Calculated properties

DFT-PBEsol predicts that Zr2NaN3 [Immm, No. 71] has a binding energy of a hydrogen-like donor of 1.2 meV, an orbital radius of a hydrogen-like donor of 86.1 Å and a static permittivity that screens a point charge of 70.8.
r2SCAN+D4 predicts that Bi2SeS2 [P2_1/m, No. 11] has a binding energy of a hydrogen-like donor of 2.1 meV, an orbital radius of a hydrogen-like donor of 69.4 Å and a static permittivity that screens a point charge of 50.8.
r2SCAN+rVV10 predicts that ZnInAsTe [Cc] has a binding energy of a hydrogen-like donor of 5.0 meV, an orbital radius of a hydrogen-like donor of 109.9 Å and a static permittivity that screens a point charge of 13.1.
r2SCAN+rVV10 gives Mg3Sr2Se5 [R-3m, No. 166] a binding energy of a hydrogen-like donor of 40.8 meV, an orbital radius of a hydrogen-like donor of 11.8 Å and a static permittivity that screens a point charge of 14.7.
DFT-r2SCAN gives InMgCaSiAs [P3m1, No. 156] a binding energy of a hydrogen-like donor of 15.6 meV, an orbital radius of a hydrogen-like donor of 21.2 Å and a static permittivity that screens a point charge of 20.2.
DFT-r2SCAN predicts that ZrMgN2 [I4_1/amd, No. 141] has a binding energy of a hydrogen-like donor of 2.2 meV, an orbital radius of a hydrogen-like donor of 63.4 Å and a static permittivity that screens a point charge of 50.7.
r2SCAN+rVV10 gives LiSr2CuAs2 [Pmmn] a binding energy of a hydrogen-like donor of 29.8 meV, an orbital radius of a hydrogen-like donor of 13.0 Å and a static permittivity that screens a point charge of 17.3.
DFT-r2SCAN gives InBaGe4N7 [P6_3mc, No. 186] a binding energy of a hydrogen-like donor of 14.8 meV, an orbital radius of a hydrogen-like donor of 33.6 Å and a static permittivity that screens a point charge of 14.4.
DFT-PBEsol predicts that Rb4InHf3SbO12 [P3m1] has a binding energy of a hydrogen-like donor of 43.8 meV, an orbital radius of a hydrogen-like donor of 10.9 Å and a static permittivity that screens a point charge of 14.6.
DFT-r2SCAN gives Ga12TlAs13 [R3, No. 146] a binding energy of a hydrogen-like donor of 2.6 meV, an orbital radius of a hydrogen-like donor of 187.9 Å and a static permittivity that screens a point charge of 14.8.
r2SCAN+rVV10 gives Cd2RbCsCl6 [Pmn2_1, No. 31] a binding energy of a hydrogen-like donor of 74.09 meV, an orbital radius of a hydrogen-like donor of 11.1 Å and a static permittivity that screens a point charge of 9.6.
DFT-r2SCAN predicts that SnGe9Si6 [F-43m, No. 216] has a binding energy of a hydrogen-like donor of 12.5 meV, an orbital radius of a hydrogen-like donor of 40.4 Å and a static permittivity that screens a point charge of 14.3.
DFT-r2SCAN predicts that YPb2SbO6 [C2/c, No. 15] has a binding energy of a hydrogen-like donor of 4.4 meV, an orbital radius of a hydrogen-like donor of 36.1 Å and a static permittivity that screens a point charge of 44.9.
DFT-r2SCAN predicts that SnScRbO4 [Pm, No. 6] has a binding energy of a hydrogen-like donor of 109.9 meV, an orbital radius of a hydrogen-like donor of 7.3 Å and a static permittivity that screens a point charge of 9.4.
r2SCAN+rVV10 gives InBa2O3Cl [P4/nmm, No. 129] a binding energy of a hydrogen-like donor of 28.1 meV, an orbital radius of a hydrogen-like donor of 14.9 Å and a static permittivity that screens a point charge of 17.3.
r2SCAN+rVV10 gives Hg5In2S8 [I-4m2] a binding energy of a hydrogen-like donor of 4.7 meV, an orbital radius of a hydrogen-like donor of 82.1 Å and a static permittivity that screens a point charge of 18.7.
DFT-r2SCAN gives Ga5In4P9 [I-4m2, No. 119] a binding energy of a hydrogen-like donor of 11.3 meV, an orbital radius of a hydrogen-like donor of 52.4 Å and a static permittivity that screens a point charge of 12.2.
r2SCAN+rVV10 predicts that Cd4Rb3CsCl12 [Pm, No. 6] has a binding energy of a hydrogen-like donor of 89.28 meV, an orbital radius of a hydrogen-like donor of 9.8 Å and a static permittivity that screens a point charge of 9.1.
r2SCAN+rVV10 gives Cd3MgS4 [Pm-3m, No. 221] a binding energy of a hydrogen-like donor of 6.3 meV, an orbital radius of a hydrogen-like donor of 46.8 Å and a static permittivity that screens a point charge of 24.4.
DFT-r2SCAN gives VBi9O16 [P4/n, No. 85] a binding energy of a hydrogen-like donor of 15.0 meV, an orbital radius of a hydrogen-like donor of 11.9 Å and a static permittivity that screens a point charge of 40.6.
DFT-r2SCAN predicts that InAg2BSe4 [I-4, No. 82] has a binding energy of a hydrogen-like donor of 12.8 meV, an orbital radius of a hydrogen-like donor of 49.6 Å and a static permittivity that screens a point charge of 11.3.
DFT-r2SCAN predicts that Ga3In8N11 [Cmc2_1, No. 36] has a binding energy of a hydrogen-like donor of 5.8 meV, an orbital radius of a hydrogen-like donor of 97.4 Å and a static permittivity that screens a point charge of 12.8.
DFT-r2SCAN gives Ag2CdGeSe2S2 [Fmm2] a binding energy of a hydrogen-like donor of 12.8 meV, an orbital radius of a hydrogen-like donor of 51.6 Å and a static permittivity that screens a point charge of 10.9.
DFT-r2SCAN gives InNaS2 [R-3m, No. 166] a binding energy of a hydrogen-like donor of 44.7 meV, an orbital radius of a hydrogen-like donor of 12.2 Å and a static permittivity that screens a point charge of 13.3.
r2SCAN+rVV10 predicts that InZn2AsTe2 [P3m1, No. 156] has a binding energy of a hydrogen-like donor of 7.0 meV, an orbital radius of a hydrogen-like donor of 85.5 Å and a static permittivity that screens a point charge of 12.0.
DFT-r2SCAN gives CdGeN2 [I-42d] a binding energy of a hydrogen-like donor of 15.5 meV, an orbital radius of a hydrogen-like donor of 39.8 Å and a static permittivity that screens a point charge of 11.7.
DFT-r2SCAN predicts that defect chalcopyrite mercury gallium sulfide [I-4, No. 82] has a binding energy of a hydrogen-like donor of 26.32 meV, an orbital radius of a hydrogen-like donor of 24.4 Å and a static permittivity that screens a point charge of 11.2.
DFT-r2SCAN gives InMgCuBaSe4 [I-4, No. 82] a binding energy of a hydrogen-like donor of 22.9 meV, an orbital radius of a hydrogen-like donor of 27.5 Å and a static permittivity that screens a point charge of 11.4.
DFT-r2SCAN predicts that Zn4Mg5O9 [Cmc2_1, No. 36] has a binding energy of a hydrogen-like donor of 110.82 meV, an orbital radius of a hydrogen-like donor of 9.5 Å and a static permittivity that screens a point charge of 6.9.
r2SCAN+rVV10 gives NiAs-type MgTe [P63/mmc] a binding energy of a hydrogen-like donor of 15.1 meV, an orbital radius of a hydrogen-like donor of 27.2 Å and a static permittivity that screens a point charge of 17.5.
r2SCAN+rVV10 gives Bi2CdSe4 [Fd-3m] a binding energy of a hydrogen-like donor of 3.4 meV, an orbital radius of a hydrogen-like donor of 87.6 Å and a static permittivity that screens a point charge of 24.3.
r2SCAN+rVV10 predicts that In2Se2S [I4_1/amd, No. 141] has a binding energy of a hydrogen-like donor of 10.9 meV, an orbital radius of a hydrogen-like donor of 49.7 Å and a static permittivity that screens a point charge of 13.3.